Crystal, Space group, System, Theory, Remark, Result
Bi5Ge2O12, C2/m, -, HSE, -, calculated minimum direct energy gap 0.90 eV; calculated band gap with SOC 0.75 eV
TaEuBa2O6, R-3, calculated at 300 K, r²SCAN, -, wavenumber below which vibrational modes carry 50% of the heat current 105 cm^-1; wavenumber below which vibrational modes carry 90% of the heat current 330 cm^-1
Ca3WO6, P21/c, "Nb on W's site, in the growth that favours it most", r²SCAN with HSE06 band edges, further charges may be stable, defect formation energy of the 0 charge state for E_F at the valence band edge 1.53 eV; defect formation energy of the -1 charge state for E_F at the valence band edge 2.58 eV
monoclinic hafnium oxide, P21/c, O(i)–H(i) center, PBE0, -, metastable (+1/+2) double donor level above the valence band 0.94 eV
Cr6C2N, P-31m, -, r²SCAN + spin-orbit coupling, -, local orbital moment on Cr with [−0.15 0 1] as the spin quantisation axis -0.006 μB
CrLaPoO6, P-31c, -, r²SCAN + spin-orbit coupling, -, local orbital moment on Cr with [0.19 0 1] as the spin quantisation axis -0.028 μB
AuBa2P3, P21/c, 197Au Mössbauer spectrum, r²SCAN+rVV10, -, Au Mössbauer ΔE_Q 4.51 mm/s; electric field gradient (EFG) V_zz at gold nuclei 41.9 ×10²¹ V/m²; quadrupole asymmetry parameter for gold 0.30
GaBa2GeN, P21/m, "H(i) defect, at the defect's most favorable μ limit", r²SCAN+rVV10 with HSE06 band edges, -, defect formation energy of the +1 charge state for E_F at the valence band edge 0.20 eV
Sr2Pt4CuSb3, P-4m2, -, r²SCAN, -, quadrupole asymmetry parameter for strontium 0.13
Au2Ca, Imma, -, r²SCAN, -, Au quadrupolar coupling magnitude 260 MHz; max. NQR freq. (Au) 131 MHz
CrNa2RbF8, P-1, -, r²SCAN+U, -, effective hole mass parallel to b 5.2 m_e; hole effective mass at 22 degrees from the crystallographic a direction 18 m_e; m_h at 19° to the (001) plane normal 45 m_e
Zn2AuCu2Ti2, R-3m, 197Au Mössbauer spectrum, r²SCAN, -, Au Mössbauer ΔE_Q 0.24 mm/s; electric field gradient (EFG) V_zz at gold nuclei 2.17 ×10²¹ V/m²; quadrupole asymmetry parameter for gold 0.42